r²SCAN gives the (001) surface of RbAuCdS2 in Pcca (7.0 Å film) a surface energy of 0.48 J/m².

r2SCAN+D3(BJ) gives the (100) surface plane of YZrAs in I4/mmm, tetragonal (6.1 Å slab) a surface energy of 1.71 J/m².